Calculated properties

## native oxide of molybdenum, modeled as amorphous MoO3 with 4.1 OH per nm², reaction O-H* + MoO2Cl2 → O-MoO2Cl* + HCl at a full inhibitor layer of ethanol (bound by EtOH + OH* → C2H5O* + H2O; 3.4 per nm²), 1.46 nm² cell, gas at 10 Pa
transition-state theory on r²SCAN+rVV10 results
remark: not checked against measurements; from a constrained structure, not a true saddle; one patch of a glass that a learned potential made; the separated products may be too high; with estimated vibrations
log₁₀ of the net reaction rate per surface site (s⁻¹) at 250 °C, side reactions ignored: -2.3
log₁₀ of the net reaction rate per surface site (s⁻¹) at 400 °C, side reactions ignored: -2.0
log₁₀ of the net reaction rate per surface site (s⁻¹) at 550 °C, side reactions ignored: -1.8

## bare W(110), reaction Y(MeCp)3 → C18H20Y* + H* (by C-H scission; Y(MeCp)3 = tris(methylcyclopentadienyl)yttrium) at a full inhibitor layer of (dimethylamino)trimethylsilane (bound by SiMe3(NMe2) → SiC5H14N* + ½ H2; 2.0 per nm²), 1.48 nm² cell, gas at 10 Pa
transition-state theory on r²SCAN+rVV10 results
remark: not checked against measurements; assumes that the H is carried off; the inhibitors move aside, over an unknown barrier; with estimated vibrations
log₁₀ of the net reaction rate per surface site (s⁻¹) at 150 °C, side reactions ignored: -6.2
log₁₀ of the net reaction rate per surface site (s⁻¹) at 250 °C, side reactions ignored: -5.6
log₁₀ of the net reaction rate per surface site (s⁻¹) at 350 °C, side reactions ignored: -5.1